DFT results

* CuPt-ordered InGaP2 (R3m), (11-20) surface, 8.0 Å film: PBE+D3(BJ) ionization energy 5.26 eV
* InScN2 (R-3m): r²SCAN lattice constant a 3.265 Å, lattice constant c 15.69 Å
* Cr3S4 (C2/m), (001) surface plane, 5.2 Å film: PET-OMat-S (machine-learned potential) (remark: not the ground state) surface energy 0.98 J/m2
* Nb2CSn MAX phase (P63/mmc), point defect P_{C}, 1 in 8: MACE-MPA-0 (machine-learned potential) substitution energy 0.33 eV
* Al4P2AsSb (R3m), (11-20) surface plane, 4.1 Å film: GGA-PBE calculated band gap 1.94 eV
* In4Sb3As (P-43m), point defect Cu_{i}^{×}, 32-atom cell, from the pure elements: AM05 (remark: doubtful: it includes the strain energy of another functional's geometry) defect formation energy 1.15 eV
* InPd2As (Pmn21): DFT-LDA lattice constant a 3.544 Å, lattice constant b 6.184 Å, lattice constant c 6.215 Å, density 9.816 g/cm³, mean distance to the nearest neighbour 2.557 Å, shortest distance between two atoms 2.492 Å
* NiCoSi4 (R-3m), (10-10) surface plane, 5.4 Å film: DFT-LDA density of states within about 0.2 eV of the Fermi level 0.465 states/eV per atom